Crystal  Space group  Case  Functional  γ_surf [J/m2]
Hf₃Pt₂PdZnIn₂ (010) surface  Amm2, #38  19.3 Å film  SevenNet-l3i5 (machine-learned potential)  1.05
TeSe (001) surface  P2₁2₁2₁, #19  11.2 Å film  PBEsol  0.13